First-principles data

Crystal  Symmetry  Theory  Remark  Excess enthalpy over a mechanical mixture of F-43m BN and F-43m AlN [meV per atom]
AlBN2  P-4m2  PBE  doubtful: the cell and its end members may not have kept one structure  335.8